First-principles data

compound & system & method & remark & result \\
\hline
otherwise Br-terminated Si(001)-(2×1) & reaction SiH2Cl2(g) → SiHCl2* + H* (dissociative adsorption) at the two atoms of one dimer (bare Si and bare Si), 2.36 nm² cell & HSE06-D3(BJ)//r2SCAN+rVV10 & not checked against measurements & precursor-state adsorption energy before reaction (negative = bound) -0.86 eV; ΔE_rxn from the separated reactants to the product -2.37 eV \\
adsorbed CH3CCH on Si–Ti-terminated C54-TiSi2(131) (lattice constants ordered a < b < c) & - & r2SCAN+rVV10//rev-vdW-DF2 & the same calculation in rev-vdW-DF2 missed its lab check & E_ads (negative if bound) -2.98 eV; energy of formation from CH4(g) and H2(g) 2.33 eV \\